In6AlSb7 (space group #146) | GW (G0W0@r2SCAN) | computed smallest direct gap 0.526 eV
Pb3ZnSe3Te (space group #6) | HISS | computed smallest direct gap 1.930 eV
PbCd2ZnSe4 (space group Cm), +1.6% biaxial strain in the (010) plane, other dimensions held | DFT-HSE06 | computed smallest direct gap 1.873 eV | energy relative to the unstrained cell 4.091 meV/atom | mean in-plane stress, positive in tension 1.423 GPa
Ba2Sc2O5 (space group Pbam) | DFT (LDA) | computed smallest direct gap 2.820 eV
LiLa2TaO6 (space group P21/c), +3.6% shear strain between [100] and [010] | rev-vdW-DF2 | computed smallest direct gap 4.055 eV
Cd2HgC3N6 (space group C2/m) | mTASK | computed smallest direct gap 2.099 eV
TaNbO5 (space group #6), P = 10 GPa | GW (G0W0@PBE) | computed smallest direct gap 4.540 eV
BScN2 (space group #164) | rev-vdW-DF2 | computed smallest direct gap 0.252 eV
Mg2PbZnTe4 (space group #6) | DFT-HSE06 | computed smallest direct gap 2.122 eV | median energy of the optical transitions 4.864 eV
In3Ga2AlP6 (space group #6) | PBEsol+D3 | computed smallest direct gap 1.151 eV
Ba2ZnO3 (space group #164) | DFT-HSE06 | computed smallest direct gap 3.708 eV
3R-Lu2CCl2, uniaxially strained by +1% along [1-100] | HSE06+D3(BJ) | computed smallest direct gap 1.855 eV
Hg2Cd4S3Se3 (space group #156), P = 3 GPa | TASK | computed smallest direct gap 1.201 eV
CaAuO2 (space group #65), fixed SrAuO2 cell | DFT-HSE06 (remark: doubtful) | computed smallest direct gap 0.538 eV
HgCN2 (space group #14) | DFT-HSE06 | computed smallest direct gap 3.313 eV
In2GaN3 (space group #156), fixed In2AlN3 cell | r2SCAN0 | computed smallest direct gap 2.076 eV
Fr2NiF6 (space group #225), (001) in-plane biaxial strain of -0.75% | DSH | computed smallest direct gap 8.202 eV
Sn3Zr2SSe9 (space group P3m1), +3% uniaxial strain along [11-20] | HSEsol | computed smallest direct gap 1.529 eV
Ba8Sn3GeP8 (space group #1), (001) plane strained biaxially by -2.4%, remaining dimensions unchanged | HSEsol | computed smallest direct gap 0.795 eV
Be2Zn2STe3 (space group #160), +2.25% shear, axes [11-20] and [0001] | DFT-HSE06 | computed smallest direct gap 1.677 eV | energy relative to the unstrained cell 1.104 meV/atom | shear stress 0.674 GPa
LaCdPO (space group R-3m) | DFT-r2SCAN | computed smallest direct gap 1.697 eV
Pb6SiO8 (space group #216), fixed Sn6SiO8 cell | DFT-r2SCAN | computed smallest direct gap 2.556 eV
tetradymite-type Bi2Te2Se, uniaxially strained by +1.5% along [1-100] | DD-r2SCANH | computed smallest direct gap 0.567 eV [experiment: unstrained Bi2Te2Se (R-3m): band gap = 0.3 eV]
Li3ScAs2 (space group #164) | DFT-HSE06 | computed smallest direct gap 1.353 eV | shear modulus (Hill average) 51.00 GPa | Young's modulus (Hill average) 120.2 GPa | elastic constant C11 138.2 GPa | elastic constant C12 32.68 GPa | elastic constant C13 24.00 GPa